Calculated properties

InAsTe3 (P21/m) by HSE06 => calculated Eg 0.23 eV
Ir16TiCa7O48 (C2/m) by r2SCAN => V/N 12.4 Å3/atom
NiCaSi2 (Cmcm) by r2SCAN => density ρ 3.86 g/cm^3, energy relative to the most stable decomposition products -12 meV per atom, cohesive energy 4.63 eV per atom, density of states at the Fermi level 0.39 per eV per atom
MgCu16Sr7O24 (C2) by r²SCAN+U => shear modulus G 44 GPa, Young's modulus (Y) 115 GPa